First-principles data

Q: What does r2SCAN+rVV10 on rev-vdW-DF2 geometries give for an ordered monolayer of the silanetriol C10H7F17O3Si (O-H* + R-Si(OH)3 → O-Si(OH)2R* + H2O, R = 1H,1H,2H,2H-perfluorodecyl) on hydroxylated monoclinic HfO₂(001) at a bridging-OH density of 7.6 nm⁻² (remark: not checked against measurements; the silanes aren't cross-linked; a small difference, which magnifies errors)?
A: The ΔE_rxn per additional molecule for a coverage change from 2.53 to 3.79 nm⁻² (exothermic if negative) is -2.6 eV.

Q: What does PBEsol at r2SCAN's lattice give for C-site F adjacent to Si on the C site (F_C–Si_C) in 4H-carborundum (4H, q = -1, C1 defect symmetry) (remark: the structure may be metastable in r2SCAN)?
A: The length of the defect's F-Si bond is 1.630 Å.

Task: estimate the rev-vdW-DF2 result for H₂O(ads) on C₆H₆-precovered Mo(110) with a C₆H₆ areal density of 1.7 × 10^14 cm⁻² (in-plane cell area 1.75 nm²).
Answer: shortest O–Mo bond length between adsorbate and surface 2.37 Å and O-H bond length of the adsorbed species 0.99 Å

Q: What does r2SCAN meta-GGA give for an O atom (bonded to 2 Ga and 1 Zn; 3.42 Å from the defect) at an O vacancy holding two H (charge 0; as two H on metals; the missing O was bonded to 2 Ga and 1 Zn; nearest metals Ga at 1.8 Å, Ga at 2.4 Å, Zn at 2.6 Å, Ga at 3.0 Å and Ga at 3.6 Å) in amorphous In-Ga-Zn-O (In:Ga:Zn = 1:4:1) (remark: not checked against measurements; a learned potential made the glass; includes a lasting rearrangement of the glass; with the core hole its sign may differ)?
A: The ΔEB(O 1s, initial state) with respect to the pristine-film O average is 0.29 eV and the defect-induced initial-state shift in the O 1s binding energy of the same atom is -0.12 eV.

Q: What does HISS give for Ga-site Li adjacent to Ga-site Zn (Li_Ga–Zn_Ga) in hexagonal gallium mononitride (overall spin moment 1 μB when the defect charge is 0, 2 μB when it is -1, metastable arrangement when it is -1) (remark: such values missed their lab check)?
A: The Franck–Condon shift dFC in charge state 0, from the geometry of charge state -1 is 1.08 eV, the Huang–Rhys factor for lattice relaxation after the charge-state change -1 → 0, evaluated in charge state 0 is 36, the effective vibrational energy ħΩ of the charge 0 state along the 0/-1 configuration coordinate is 27 meV, the Franck–Condon shift dFC in charge state -1, from the geometry of charge state 0 is 1.13 eV, the Huang–Rhys factor for lattice relaxation after the charge-state change 0 → -1, evaluated in charge state -1 is 35 and the effective vibrational energy ħΩ of the charge -1 state along the 0/-1 configuration coordinate is 30 meV.

Q: What does LAK on r2SCAN geometries give for Al-site-doped AlSb (F-43m) with 2.7×10²⁰ Ge atoms per cm³ (1.56% of that sublattice) (neutral dopant repeated periodically, cell clamped at the dopant-free r2SCAN+rVV10 lattice, SO coupling ignored) (remark: not checked against measurements; one dopant per cell can't show mixed charge states)?
A: The number of free carriers per dopant atom in the host bands is 0.00.

Task: estimate the ωB97M-V//r2SCAN+rVV10 result for the ligand transfer F* + Hacac → acac* + HF, which hands acac to a top Sc atom (originally bonded to 6 F) on ScF₃(100) surface at a six-coordinate site (surface area of 1.62 nm² per cell) (remark: not checked against measurements).
Answer: reactant adsorption energy before reaction (negative means binding) -1.94 eV, overall reaction energy, separated reactants to separated products -0.98 eV, energy of the adsorbed product state with respect to the separated reactants -1.30 eV and ΔE_des of the gaseous product 0.32 eV

Q: What does harmonic transition-state theory on rev-vdW-DF2 give for the reaction SiI3N(C(CH3)(NCH(CH3)2))(CH(CH3)2)* → SiI2N(C(CH3)(NCH(CH3)2))(CH(CH3)2)* + I* on Co/Si-terminated CoSi2(110) (remark: this method missed its lab check on barriers; a lower, chelated state may have been missed; further bonds break past the saddle)?
A: The base-10 logarithm of the forward reaction rate constant in s⁻¹ at 200 °C is 10.2, the base-10 logarithm of the forward reaction rate constant in s⁻¹ at 300 °C is 10.7 and the base-10 logarithm of the forward reaction rate constant in s⁻¹ at 400 °C is 11.1.

Q: What does r2SCAN+rVV10 give for a neutral N atom on Si's site in H-passivated Si(001)-(2×1) with −1.5% biaxial in-plane strain (A = 2.29 nm² per surface cell) (remark: this method missed its lab check; includes a rearrangement of the surface)?
A: The segregation energy to the first (top) atomic layer from the 9th (negative = energetically favored) is -0.71 eV, the E(layer 3, between dimer rows) − E(layer 9) is 0.27 eV, the energy change on moving the atom from the ninth to the third layer, beneath a dimer row is -0.59 eV, the ΔE(9→4) between dimer rows, negative when favorable is 0.17 eV, the energy change on moving the atom from the ninth to the fourth layer, beneath a dimer row is -0.25 eV and the E_seg(9→6), negative = favourable is 0.02 eV.

Q: What does DFT-LDA give for Pca2₁ ZrO₂ with 6.25% Tm on cation sites, compensated by vacancies on 1.56% of O sites (mechanically free, single Zr₃₀Tm₂O₆₃ SQS, monodomain, long axis as 1, polarization as 3, sign of P taken from the fluorite reference) (remark: not checked against measurements)?
A: The stiffness coefficient C11 is 383 GPa, the stiffness coefficient C22 is 383 GPa, the stiffness coefficient C33 is 373 GPa, the stiffness coefficient C23 is 133 GPa, the stiffness coefficient C13 is 131 GPa and the stiffness coefficient C12 is 164 GPa.

Task: estimate the r2SCAN on r2SCAN+rVV10 geometries result for a C atom (bonded to H and 2 C, and to Si of the surface; one of 2 alike) of intact adsorbed aniline on bare Si(111), with adatoms and rest atoms (2×2) (coverage 0.65 per nm²) (remark: the real surface's full reconstruction is left out).
Answer: atoms-in-molecules (AIM) charge on C in the ground state -0.53 e, Bader charge on C in the core-hole state, including the charge of the hole -1.35 e, number of electrons gained by the adsorbate on core-hole formation from Bader analysis, which overestimates the charge transfer 0.45 and max–min spread in initial-state C 1s chemical shifts among like atoms 0.08 eV

Task: estimate the r2SCAN+rVV10 result for the band of the rock of CH3 bonded to Si (mixed with the antisymmetric Si-C stretch of CH3 bonded to Si; the 2nd highest in wavenumber of 3 such; 2 modes per cell) at the reacting site before the step O-SiMe3* + MgCp2 → O-Mg(C5H5)* + Si(C5H5)Me3 (earlier: SiMe3(NMe2) binds at O-H and loses NMe2 as HNMe2) on α-cristobalite SiO₂(101) surface with 4.9 single silanol groups per nm² (in-plane cell area of 1.6 nm²).
Answer: weight of the assigned motion in the band 58 %

Q: What does RPBE//rev-vdW-DF2 give for the reaction SiH2Cl2* → SiH2Cl* + Cl* on Si-terminated MnP-type RhSi(011) (axes b < a < c) precovered with 8.8 Cl per nm² (in-plane cell area 1.58 nm²) (remark: the reactant is unbound in this method, so this means little)?
A: The Ea from the adsorbed reactant is 2.80 eV.

Task: estimate the HSE06 hybrid DFT result for Se on Si's site near the interface of pseudomorphic Si0.75Ge0.25 on Si(001) (2.0 Å on the Si side of interface 1, site bonded to 4 Si atoms) (remark: one site in one model; this method missed its lab check).
Answer: Et − Ev (+2/+1), Si₀.₇₅Ge₀.₂₅ 0.28 eV, (+2/+1) charge transition level below the CBM of Si₀.₇₅Ge₀.₂₅ 0.63 eV, +2/+1 CTL with respect to the VBM of Si 0.54 eV, depth of the (+2/+1) transition level below the Si conduction band edge 0.59 eV, Et − Ev (+1/0), Si₀.₇₅Ge₀.₂₅ 0.64 eV and (+1/0) charge transition level below the CBM of Si₀.₇₅Ge₀.₂₅ 0.27 eV

Task: estimate the r2SCAN meta-GGA result for an O atom (bonded to 3 In; 3.83 Å from the defect) at an O vacancy (charge +2; the missing O was bonded to 4 In; nearest metals In at 2.2 Å, In at 2.6 Å, In at 2.7 Å, In at 2.8 Å and In at 3.6 Å) in amorphous form of In₂O₃ (remark: such values missed their lab check; a learned potential made the glass; includes a lasting rearrangement of the glass).
Answer: NQCC C_Q for ¹⁷O 5.46 MHz and asymmetry ηQ of the quadrupole coupling tensor 0.28

Task: estimate the PW6B95-D3(BJ)//ωB97X-D3(BJ) result for an intermediate of the gas-phase ligand exchange YCl3 + SiH2Cl2 → YHCl2 + SiHCl3 (singlet, with both the old and the new bonds) (remark: not checked against measurements).
Answer: ΔH_298 with respect to the isolated reactants 30.7 kJ mol⁻¹

Q: What does LAK on r2SCAN geometries give for an O atom (bonded to 1 Ga and 2 Zn; to 1 Ga and 3 Zn without the defect; 3.16 Å from the defect) at an O vacancy (charge +2; the missing O was bonded to 1 Ga and 3 Zn; nearest metals Zn at 2.3 Å, Zn at 2.4 Å, Zn at 2.5 Å, Ga at 3.1 Å and Zn at 3.4 Å) in amorphous Ga-Zn-O with Ga:Zn = 1:5 (remark: such values missed their lab check; a learned potential made the glass; includes a lasting rearrangement of the glass; the sign means little, as η is near 1)?
A: The NQCC C_Q for ¹⁷O is -5.28 MHz.

Task: estimate the r2SCAN-D4//ωB97X-D3(BJ) result for the homogeneous gas-phase silylation step WBr₅ + SiH₂Cl₂ → W(SiHCl₂)Br₄ + HBr (remark: not checked against measurements; strong spin-orbit coupling is left out; an atom bridges the metal and another atom in the product).
Answer: ΔH of reaction at 298 K 73.0 kJ mol⁻¹

Task: estimate the HSE06 hybrid DFT result for La-site Hf adjacent to an O self-interstitial (Hf_La–Oᵢ) in hexagonal lanthanum sesquioxide (charge 0, spin 1/2, about Cs symmetry, nucleus: O with 1 Hf at 2.02 Å, 1 O at 2.13 Å and 2 La at 2.47 Å, part of the defect, 2.13 Å from the atom with the most spin) (remark: this charge is never the stable one).
Answer: ¹⁷O A_iso -77.9 MHz, axial component of the ¹⁷O hyperfine tensor, (A∥ − A_iso)/2 -73.6 MHz, quadrupolar coupling constant χ of oxygen-17 -7.96 MHz, asymmetry of the EFG tensor 0.04, spin density integrated over the atom's Voronoi cell 0.465 electrons and s-orbital spin population in the atom's PAW sphere 0.012 electrons

Task: estimate the r2SCAN+rVV10 result for the reaction CH3* + H* → CH4(g) (recombinative desorption) at two bonded surface atoms (In-CH3 and N-H) on otherwise clean GaN(101̄0) surface (A = 1.32 nm² per surface cell) (remark: this method missed its lab check on barriers).
Answer: Ea 2.63 eV and energy barrier of the reverse surface reaction, from adsorbed products 1.04 eV

Q: What does rev-vdW-DF2 give for the band of the bend of SiH bonded to three Rh (2 modes per cell) at the reacting site before the step SiH3* → SiH2* + H* (earlier: SiH4 dissociates at its bond to H) on Rh(111) (clean) (in-plane cell area of 1.0 nm²) (remark: such values missed their lab check in r2SCAN+rVV10; two H had left the Si atom beforehand, which the equation doesn't show)?
A: The mean harmonic wavenumber weighted by IR intensity is 492 cm-1.

Q: What does PBE0-D3(BJ)//ωB97X-D3(BJ) give for the gas-phase dissociation PtCpMe3 → PtMe3 + Cp (remark: not checked against measurements)?
A: The BDE at 0 K is 3.14 eV.

Q: What does ωB97M-V/SMD//B3LYP-D4 give for the transition state in the aqueous oxidation of the Si-H bond of SiH2(SiH3)-H (a cluster model of silicon) by peracetic acid with HF (3 further explicit waters, etchant at 1 mol/L, its parts already together, one-step oxidation; at this point: Si-O forms, H-O forms, Si-H breaks, O-O breaks and H transfer)?
A: The Wiberg bond index (WBI) for the Si-H bond to the departing group is 0.67, the central Si atomic charge (IAO) is 0.61 e, the IAO-derived partial atomic charge on the H being displaced is -0.12 e and the Wiberg bond index (WBI) for the incipient Si–O bond is 0.43.

Task: estimate the r2SCAN-D4/SMD//B3LYP-D4 result for the aqueous cleavage of the Ge-H bond of Ge(GeH3)(SiH3)2-H (a cluster model of SiGe) by water (3 further explicit waters, in pure water, direct path with no adduct) (remark: this method missed its lab check; the change with temperature is unreliable; ωB97M-V's barriers for Ge and SiGe are far above those from measured etch rates).
Answer: log10 of the reaction rate per bond in 1/s from the Eyring equation for pure water at 80 °C -14.5 and log10 of the reaction rate per bond in 1/s from the Eyring equation for pure water at 160 °C -10.8

Q: What does HSE06 ΔSCF on r2SCAN+rVV10 geometries give for a surface Ge atom (bonded to 2 Ge, and to O of the adsorbate; 0.1 Å above the adsorbate-free surface's top heavy atom) beside reacted H2O2 (split into OH (on Ge and Si) and OH (on Si)) on bare Si₀.₅Ge₀.₅(100) in the p(2×2) buckled-dimer reconstruction (coverage 0.82 × 10¹⁴ cm⁻²) (remark: one random arrangement of the alloy; a 3p hole stands in for the 3d one; other products may be lower)?
A: The binding energy Eb of the germanium 3d5/2 level with respect to the vacuum level of the surface without adsorbates (calibrated to one measured line) is 34.62 eV and the binding energy offset of the germanium 3d5/2 photoemission peak from the substrate's own peak is 0.68 eV.

Task: estimate the PW6B95-D3(BJ)//ωB97X-D3(BJ) result for the gas-phase abstraction Rh(EtCp)(cod) + CH3 → Rh(cyclo[CH2CH2CHCHCH2CHCHCH])(EtCp) + CH4 (cod: 1,5-cyclooctadiene) (remark: the same calculation in ωB97M-V missed its lab check on activation energies).
Answer: doublet TS enthalpy relative to isolated reactants (T = 298 K) 21.7 kJ mol⁻¹

Task: estimate the DFT (PBEsol) result for C atoms randomly occupying interstitial sites in dinickel silicide (Ni₂Si) (space group Pnma) (N_defects/N_sites = 6.2/100).
Answer: density of states at the Fermi level 0.44 states/(eV atom)

Task: estimate the RPBE result for a single Hf atom adsorbed at an A-type, square-microfaceted step of Ag(111) (remark: the same calculation in r2SCAN+rVV10 missed its lab check on metal adatoms; the adatom is metastable, as it's lower once it enters or rearranges the surface).
Answer: E_ads at the step foot (vs. free atom, negative = bound) -3.449 eV

Q: What does r2SCAN meta-GGA give for an O atom (bonded to 4 In; 2.44 Å from the defect) at an O vacancy (charge +2; the missing O was bonded to 3 In and 1 Ga; nearest metals Ga at 1.8 Å, In at 2.1 Å, In at 2.1 Å, In at 2.6 Å and Ga at 3.8 Å) in amorphous In-Ga oxide (In:Ga = 2:1) (remark: such values missed their lab check; a learned potential made the glass; includes a lasting rearrangement of the glass)?
A: The NQCC C_Q for ¹⁷O is -1.71 MHz and the asymmetry ηQ of the quadrupole coupling tensor is 0.82.

Task: estimate the r2SCAN meta-GGA result for an O atom (bonded to 2 Ga and 1 Zn; 3.34 Å from the defect) at interstitial H (charge -1; as H on metal; nearest metals In at 1.7 Å, Ga at 2.5 Å, Ga at 3.1 Å, Ga at 3.1 Å and In at 3.2 Å) in amorphous In-Ga-Zn-O (In:Ga:Zn = 1:2:1) (remark: such values missed their lab check; a learned potential made the glass; usually not the lowest form at this charge).
Answer: NQCC C_Q for ¹⁷O 5.74 MHz and asymmetry ηQ of the quadrupole coupling tensor 0.51

Q: What does r2SCAN meta-GGA give for O-site C adjacent to Zr-site La (C_O–La_Zr) in monoclinic zirconium(IV) oxide (space group P2₁/c) (charge 0, at a 4-fold site of O, C1 symmetry, local vibrational mode: the highest of 2, mainly a stretch of O-C) (remark: its lab check passed, but had no case like this)?
A: The harmonic vibrational frequency shift on substituting ¹³C for the defect's ¹²C is -23.4 cm-1 and the harmonic wavenumber shift Δν for ¹⁸O-for-¹⁶O substitution at one oxygen atom 1.40 Å from the defect's carbon is -24.6 cm-1.

Task: estimate the LAK on r2SCAN geometries result for an O atom (bonded to 1 In, 2 Ga and 1 Zn; 3.52 Å from the defect) at an O vacancy holding one H (charge +1; as H on metal; the missing O was bonded to 1 In, 1 Ga and 2 Zn; nearest metals Zn at 1.8 Å, Zn at 1.9 Å, In at 2.2 Å, Ga at 2.3 Å and Zn at 3.4 Å) in amorphous In-Ga-Zn-O (In:Ga:Zn = 2:1:3) (remark: such values missed their lab check; a learned potential made the glass).
Answer: NQCC C_Q for ¹⁷O 2.18 MHz